Calculated properties

CoTiV4O12 [C2, #5] by r2SCAN+U and HSE06 → clamped-ion dielectric permittivity ε(∞) 4.48, ionic contribution to the dielectric constant 18.9, optical index n 2.12, optical anisotropy Δn 0.133, below-bandgap Fresnel reflectance 0.129, electronic polarizability αe 31.2 Å³ per formula unit
IrSbP [P21/c, #14] by r2SCAN meta-GGA → clamped-ion dielectric permittivity ε(∞) 17.4, ionic contribution to the dielectric constant 7.19, optical index n 4.18, optical anisotropy Δn 0.225, below-bandgap Fresnel reflectance 0.377, electronic polarizability αe 11.3 Å³ per formula unit
dipotassium manganate (K2MnO4) [Pnma, #62] by HSE06 hybrid DFT → clamped-ion dielectric permittivity ε(∞) 2.75, optical index n 1.66, optical anisotropy Δn 0.044, below-bandgap Fresnel reflectance 0.061, electronic polarizability αe 10.1 Å³ per formula unit
Mg3PN [R-3c, #167] by HSE06 hybrid DFT → clamped-ion dielectric permittivity ε(∞) 7.57, optical index n 2.75, optical anisotropy Δn 0.023, below-bandgap Fresnel reflectance 0.218, electronic polarizability αe 11.8 Å³ per formula unit
CaCu2SiS4 [I-42m, #121] by r2SCAN meta-GGA → clamped-ion dielectric permittivity ε(∞) 6.14, ionic contribution to the dielectric constant 3.73, optical index n 2.48, optical anisotropy Δn 0.095, below-bandgap Fresnel reflectance 0.181, electronic polarizability αe 23.6 Å³ per formula unit
MgAlVO4 [Imma, #74] by r2SCAN+U and HSE06 (remark: has imaginary modes) → clamped-ion dielectric permittivity ε(∞) 3.58, optical index n 1.89, optical anisotropy Δn 0.083, below-bandgap Fresnel reflectance 0.095, electronic polarizability αe 7.64 Å³ per formula unit, wavenumber of the highest-lying longitudinal polar phonon 858 cm⁻¹
Al2Te5 [I4/m, #87] by r2SCAN and r2SCAN+rVV10 → clamped-ion dielectric permittivity ε(∞) 11.1, ionic contribution to the dielectric constant 8.31, optical index n 3.33, optical anisotropy Δn 0.789, below-bandgap Fresnel reflectance 0.289, electronic polarizability αe 41.0 Å³ per formula unit
Ca7CuPt2O12 [C2, #5] by r2SCAN and HSE06 → clamped-ion dielectric permittivity ε(∞) 4.13, ionic contribution to the dielectric constant 10.1, optical index n 2.03, optical anisotropy Δn 0.134, below-bandgap Fresnel reflectance 0.116, electronic polarizability αe 33.7 Å³ per formula unit
CaSb4Te7 [P-3m1, #164] by r2SCAN and r2SCAN+rVV10 → clamped-ion dielectric permittivity ε(∞) 24.7, ionic contribution to the dielectric constant 70.7, optical index n 4.97, optical anisotropy Δn 1.399, below-bandgap Fresnel reflectance 0.442, electronic polarizability αe 83.6 Å³ per formula unit
Ga2TaSbO8 [Cmmm, #65] by r2SCAN meta-GGA → clamped-ion dielectric permittivity ε(∞) 4.42, ionic contribution to the dielectric constant 19.1, optical index n 2.10, optical anisotropy Δn 0.224, below-bandgap Fresnel reflectance 0.126, electronic polarizability αe 16.5 Å³ per formula unit
BiIn2S4 [P4/nnc, #126] by HSE06 hybrid DFT → clamped-ion dielectric permittivity ε(∞) 6.33, optical index n 2.52, optical anisotropy Δn 0.018, below-bandgap Fresnel reflectance 0.186, electronic polarizability αe 28.9 Å³ per formula unit
CaLaAl3O7 [P21, #4] by HSE06 hybrid DFT → clamped-ion dielectric permittivity ε(∞) 3.01, optical index n 1.73, optical anisotropy Δn 0.010, below-bandgap Fresnel reflectance 0.072, electronic polarizability αe 15.0 Å³ per formula unit
Nd3UO6Cl3 [P63/m, #176] by r2SCAN meta-GGA → clamped-ion dielectric permittivity ε(∞) 4.68, ionic contribution to the dielectric constant 15.8, optical index n 2.16, optical anisotropy Δn 0.051, below-bandgap Fresnel reflectance 0.135, electronic polarizability αe 28.0 Å³ per formula unit
MnMo2S4 [C2/m, #12] by r2SCAN and HSE06 → clamped-ion dielectric permittivity ε(∞) 12.5, ionic contribution to the dielectric constant 3.50, optical index n 3.54, optical anisotropy Δn 1.106, below-bandgap Fresnel reflectance 0.313, electronic polarizability αe 22.7 Å³ per formula unit
gallium(III) antimonide (GaSb) [P42/mnm, #136] by HSE06 hybrid DFT → clamped-ion dielectric permittivity ε(∞) 12.3, optical index n 3.51, optical anisotropy Δn 0.153, below-bandgap Fresnel reflectance 0.310, electronic polarizability αe 11.3 Å³ per formula unit; vs measured: GaSb (F-43m): refractive index 3.8 (at 10600 nm, 298 K); GaSb (cubic, F-43m): electronic permittivity 14.4
BaDy2CuO5 [Pnma, #62] by r2SCAN and PBEsol+U → clamped-ion dielectric permittivity ε(∞) 5.22, ionic contribution to the dielectric constant 13.1, optical index n 2.28, optical anisotropy Δn 0.168, below-bandgap Fresnel reflectance 0.153, electronic polarizability αe 17.1 Å³ per formula unit